Calculated properties

HfSnO₄ (C2/m, no. 12), (110) face, 11.3 Å thick film by PBE => IP 7.2 eV
ordered Ge₁.₅Si₁.₅N₄ (R3, no. 146), carbon incorporated on the nitrogen sublattice (CN) (next to 3 Si), site fraction 1/16 by SevenNet-l3i5+D3(BJ) (machine-learned potential) => ΔE_sub 2.9 eV